Al3P2As (Imm2) | GGA-PBE | v_L (polycrystal): 7.054 km s⁻¹ | transverse sound velocity v_t of the polycrystalline aggregate: 4.063 km s⁻¹ | elastic Debye temperature θ_D: 481.0 K
MnHg (P4/mmm), on the lattice of PdHg | GGA-PBEsol | v_L (polycrystal): 3.269 km s⁻¹ | transverse sound velocity v_t of the polycrystalline aggregate: 1.613 km s⁻¹ | elastic Debye temperature θ_D: 209.4 K